DFT results

| formula | case | functional | remark | indium-115 quadrupolar coupling C_Q [MHz] |
|---|---|---|---|---|
| a-InGaZnO4 at a low density of 5.24 g/cm³ | In atom (bonded to 6 O; 3.96 Å from the defect) at an O vacancy holding one H (charge +1; as H on metal; the missing O was bonded to 1 In, 1 Ga and 1 Zn; nearest metals Zn at 1.9 Å, In at 2.2 Å, Zn at 2.7 Å, Ga at 2.9 Å and In at 3.2 Å) | LAK on r2SCAN geometries | such values missed their lab check, which had only other elements; a learned potential made the glass | -129 |